DFT results

TaNb3Se8, sheet / GGA-PBEsol (remark: doubtful: the cell and its end members may not have kept one structure) / mixing enthalpy ΔH_mix with respect to TaSe2 and NbSe2 in the same 2D structure -1.441 meV/atom